Calculated properties

PtNiSi2 [Pmc21], (010) surface, 5.9 Å film
functional: PBE
mean distance to the nearest neighbour: 2.325 Å
distance between the film's outermost nuclei: 4.609 Å
shortest distance between two atoms: 2.300 Å

SrInAl2Sb [P3m1], (11-20) surface, 6.8 Å film
functional: PBEsol
mean distance to the nearest neighbour: 2.878 Å
distance between the film's outermost nuclei: 5.371 Å
shortest distance between two atoms: 2.718 Å

GaN (gallium mononitride), (10-10)-cut slab, ~14 Å thick, outermost Ga replaced by In
functional: PBEsol
mean distance to the nearest neighbour: 1.943 Å
height between the outermost atoms: 12.22 Å
distance from a replaced site to the nearest atom of the rest of the film: 2.053 Å

tetragonal ordered Ga0.5Al0.5N(100) surface [P-4m2], 11.0 Å thin film
functional: PBEsol
mean distance to the nearest neighbour: 1.881 Å
distance between the film's outermost nuclei: 9.498 Å
shortest distance between two atoms: 1.793 Å